First-principles data

r2SCAN gives Al2 As1 B2 N2 Sb1 in Cm, No. 8 a mean Al-site bond distance (CN = 3) of 1.975 Å.